DFT results

We ran r²SCAN+rVV10 on a V_O carrying 2 extra H atoms near the amorphous SiO$_{2}$/single-layer MoS$_{2}$ interface (1.8 Å from interface 1 on the amorphous SiO$_{2}$ side) (remark: one site in one model; includes a wider rearrangement of the stack; not checked against measurements) and found that its binding energy (positive if bound) relative to 2 separate atoms of interstitial H 5.1 Å into the amorphous SiO2 (Fermi level at the VBM of monolayer MoS2) is 1.48 eV.